Calculated properties

With rev-vdW-DF2, we obtain for the surface step CH2C(O)CHC(CH)O* + O* → CH2C(O)CHC(C)O* + OH* on the (111) face of molybdenum (remark: not checked against measurements) a reaction energy with each species adsorbed separately of -0.17 eV.